Computed values

formula	symmetry	case	functional	remark	result
4H-silicon carbide	P6_3mc	defect pair of a C-on-Si antisite defect and a substitutional Ga impurity at the Si site (C_Si–Ga_Si), 4H polytype, charge 0, spin 1/2, on the hexagonal site of Si and the quasi-cubic site of Si, about Cs symmetry, nucleus: Si with 4 C at 1.87 to 1.93 Å, 1.93 Å from the atom with the most spin, mean of 2 alike	DD-PBE0 on HSE06 geometries	-	net spin on the atom (in its Voronoi cell) 0.006 electrons
freestanding (100)-oriented antipolar Pbca Hf0.5Zr0.5O2 thin film with a thickness of 6 cation layers	-	indices based on a 10.0 × 5.2 × 5.1 Å unit cell, layered Hf/Zr ordering, 1 adsorbed HCl per face, 27 Å² surface cell	r2SCAN+rVV10	not checked against measurements	change from the bulk in the spacing between cation layers 1 and 2 (counted from the surface, mean of both faces) 0.4 %; change from the bulk in the spacing between cation layers 2 and 3 (counted from the surface, mean of both faces) 0.1 %; change from the bulk in the spacing between cation layers 3 and 4 (counted from the surface, mean of both faces) 0.0 %
clean Co(0001) surface	-	C atom (in CH3N; bonded to 3 H and N) of the adsorbed product of the step NMe2* → NMe* + CH3* (earlier: NMe2 is adsorbed alone), surface coverage 1.19 nm⁻²	PBEsol ΔSCF on r2SCAN+rVV10 geometries	not checked against measurements; the product may have lower forms	core-level C 1s binding-energy shift (relative to C bonded to 3 H and N in gaseous HNMe2, after adding the adsorbate-free surface's work function) -1.18 eV
the reaction AlI3* → AlI2* + I* on Al-terminated Al3Ti(110) precovered with 15.0 F per nm²	-	1.4 nm² cell	RPBE//rev-vdW-DF2	the layer has a lower arrangement that the search missed; the surface itself rearranges; the layer rearranges into a higher form than its reference, and a lower one may exist; may include a further rebuilding of the surface; only an estimate, as no saddle converged; it binds differently on the clean surface	energy of the transition state less that on the clean surface, both relative to the gas 2.70 eV
Si2CN4	Aea2	Ca on Si's site	HSE	-	zero phonon line (electron capture at charge -1) 4.11 eV; relaxation energy (electron capture at charge -1) 1.13 eV; mean phonon energy (electron capture at charge -1) 91 meV; classical barrier to nonradiative capture (electron capture at charge -1) 1.95 eV; emission peak if radiative (electron capture at charge -1) 2.97 eV; emission width at 300 K (electron capture at charge -1) 0.78 eV
amorphous SiO2 with 4.1 OH per nm²	-	etch step (*O)Si(OH)3 + H2O(g) + H2O(g) → *OH + H2O(g) + Si(OH)4(g) (H2O breaking the last Si-O back bond, with a second H2O as the proton's relay; once the site has reacted with 2 H2O), at the Si that starts bonded to O at 1.62, O at 1.63, O at 1.63 and O at 1.63 Å, whose 1.63 Å bond breaks, 1.45 nm² cell	HSE06-D3(BJ)//r2SCAN+rVV10 with a CCSD(T) cluster correction	not checked against measurements; one patch of a glass that a learned potential made; one site of one small amorphous model; the surface is metastable, as it has a lower form	co-adsorption energy of both molecules before reaction (negative if bound) -1.28 eV; reaction energy (from the separated reactants to the separated products) 0.83 eV; reaction energy (from the separated reactants to the adsorbed products, before desorption) -0.78 eV; desorption energy of both gaseous products 1.60 eV
baddeleyite (zirconium dioxide)	-	defect pair of a substitutional N impurity at the O site and a substitutional Y impurity at the Zr site (N_O–Y_Zr), most stable geometry for each charge state	HSE	the supercell may bias an open shell's anisotropy; not checked against measurements	lowest principal value of the elastic dipole (positive if it expands the crystal) (charge +1, Fermi level at the valence band top) 7.4 eV; middle principal value of the elastic dipole (positive if it expands the crystal) (charge +1, Fermi level at the valence band top) 11.7 eV; highest principal value of the elastic dipole (positive if it expands the crystal) (charge +1, Fermi level at the valence band top) 16.9 eV
beta-silicon nitride	-	defect pair of a substitutional Mg impurity at the Si site and a H interstitial (Mg_Si–H_i), most stable geometry for each charge state	DD-r2SCAN	the supercell may bias an open shell's anisotropy; not checked against measurements	lowest principal value of the elastic dipole (positive if it expands the crystal) (charge 0) 13.3 eV; middle principal value of the elastic dipole (positive if it expands the crystal) (charge 0) 16.2 eV; highest principal value of the elastic dipole (positive if it expands the crystal) (charge 0) 23.9 eV
monoclinic hafnia	P2_1/c	defect pair of a substitutional Ba impurity at the Hf site and a substitutional Nb impurity at the Hf site (Ba_Hf–Nb_Hf), charge -2, spin 1/2, about C1 symmetry, nucleus: Nb with 7 O at 1.92 to 2.38 Å, part of the defect and with the most spin	PBEsol on HSE06 geometries	transition-metal guests' couplings missed their lab check; the orbital term is left out, and may be large	axial ⁹³Nb hyperfine coupling b (A∥ = a + 2b) -90.0 MHz
the reaction SiH2I2* → SiHI2* + H* on Si-terminated TaSi2(10-12) precovered with 3.9 N(CH3)2 per nm²	-	1.53 nm² cell	RPBE//rev-vdW-DF2	not checked against measurements; an adsorbed state may be short-lived; it may split as it lands; the surface itself rearranges; the layer rearranges into a higher form than its reference, and a lower one may exist	reaction energy (each species adsorbed separately) 1.22 eV
polar orthorhombic HfO2 (space group 29) with cation-site Y at 12.5% and compensating O vacancies on 3.12% of the O sublattice	-	ε = +2% (biaxial), (111) film, Hf28Y4O62 SQS supercell, uniform P reversal, spacer and polar layers trading places	HSE06 on r2SCAN+rVV10 geometries	-	calculated band gap (at the transition state) 5.25 eV
wurtzite AlN with Sb on 4.17% of the cation sites	-	stress-free, one quasi-random Al46Sb2N48 cell, lowest unconstrained path found for polarization reversal in 48 formula units	r2SCAN+rVV10	not checked against measurements; may not be the barrier out of the starting state; the saddle is unconfirmed	switching barrier 87.2 meV per formula unit
In-Zn-O in the amorphous phase (In:Zn at. ratio 1:5)	-	O atom (of a hydroxyl; neighbours Zn at 1.99 Å (which has 4 O), Zn at 2.00 Å (4 O), Zn at 2.08 Å (4 O); H at 0.977 Å; 0.98 Å from the defect) at interstitial H (charge +1; as a hydroxyl; nearest metals Zn at 2.5 Å, Zn at 2.5 Å, Zn at 2.5 Å, Zn at 2.6 Å and Zn at 2.7 Å)	r2SCAN with a full core hole	such values missed their lab check; a learned potential made the glass	shift of the onset of the O K-edge absorption (relative to the same atom without the defect) 2.21 eV; shift of the centroid of the O K-edge absorption (relative to the same atom without the defect) 1.00 eV
gas-phase reaction MoCl4 + CH3CH2OH → Mo(CH3CH2O)Cl3 + HCl	-	-	CCSD(T)//ωB97X-D3(BJ)	the same calculation in ωB97M-V missed its lab check on transition metals' reaction enthalpies	reaction enthalpy at 298 K 4.3 kJ/mol
reaction Ni(iPr-dad)2(g) + 2 SiH3N(CH3)2(g) → NiSi2(s) + 2 iPr-dad(g) + 2 CH3CN(g) + 6 H2(g)	-	iPr-dad: 1,4-diisopropyl-1,4-diazabutadiene	ωB97M(2) with measured sublimation enthalpies and rev-vdW-DF2's formation energy of the solid	the same calculation in ωB97M-V missed its lab check	reaction enthalpy at 298 K 1.87 eV
gas-phase dissociative ionization e⁻ + W(CO)4(PMe3) → W(CO)4 + PMe3⁺ + 2 e⁻	-	-	ωB97M-V//ωB97X-D3(BJ)	not checked against measurements	thermochemical threshold energy at 0 K 9.95 eV
C (carbon)	Fd-3m	interstitial helium atom at a pure-edge Lomer dislocation, Burgers vector 1/2⟨110⟩, line along ⟨110⟩, glide plane (001), core structure: 5/7 ring, one defect per 10.1 Å of line	r²SCAN	not checked against measurements; the crystal between the cell's cores is strongly sheared	transition level above the bulk valence band (0/-1, at the core) 3.33 eV
BN	F-43m	interstitial Br, in the lowest form on its migration path	r²SCAN	not checked against measurements	relaxation volume (charge +1, Fermi level at the valence band top) 23.9 Å³; relaxation volume (charge +1, Fermi level at the conduction band bottom) 24.4 Å³
W adatom on pseudomorphic 2 ML Mo/Ru(0001)	-	-	r2SCAN+rVV10	the added element's arrangement is assumed	distance to the nearest Mo atom (at the easiest hop's saddle) 2.39 Å; height above the clean surface's outermost atom (at the easiest hop's saddle) 1.76 Å; Bader charge (at the easiest hop's saddle) -0.09 e; magnitude of its Hirshfeld spin moment (at the easiest hop's saddle) 0.00 μB
Co(CH2CHCH2)(CO)3* → Co(CO)3* + CH2CHCH2* step on a mixed Co/Si-terminated CoSi(100) slab carrying 6.4 co-adsorbed Cl per nm²	-	lateral cell area: 1.56 nm²	RPBE//rev-vdW-DF2	the surface itself rearranges; the layer rearranges into a higher form than its reference, and a lower one may exist; only an estimate, as no saddle converged; the reactant is unbound in this method, so this means little	activation barrier from the adsorbed reactant 1.58 eV
interstitial O near the interface of SiO2 on Si(111)	-	0.6 Å into the Si from interface 1, bonded to 2 Si at charge 0, bonded to 2 Si at charge -2	TASK	one site in one model; its rebonding leaves an atom further out short of a bond; its depth differs with its charge; the same calculation in HSE06 missed its lab check	effective correlation energy U (charge -1) -2.63 eV
wurtzite gallium nitride	P6_3mc	defect pair of a substitutional Be impurity at the Ga site and a substitutional Mg impurity at the Ga site (Be_Ga–Mg_Ga), charge state -1, total spin 1/2, approximate point group C1	PBEsol on HSE06 geometries	-	net spin on all the Be atoms 0.00 electrons; net spin on all the Ga atoms 0.01 electrons; net spin on all the Mg atoms 0.02 electrons; net spin on all the N atoms 0.97 electrons
a-InGaZnO (In:Ga:Zn = 2:1:3)	-	Zn atom (bonded to 4 O at 1.90 to 2.06 Å) (the lower in coupling of 2 such), sample 5, generated by quenching, no defect introduced	r²SCAN	such values missed their lab check; a learned potential made the glass	quadrupole coupling C_Q of ⁶⁷Zn 18.6 MHz; field-gradient asymmetry η 0.53
reaction Al(dmap)* → Al* + dmap* on Al-terminated Ni2Al3(10-11)	-	dmap: 1-dimethylamino-2-propoxide	optB88-vdW//rev-vdW-DF2	the same calculation in rev-vdW-DF2 missed its lab check; DFT didn't follow the whole path	activation barrier from the adsorbed reactant 0.70 eV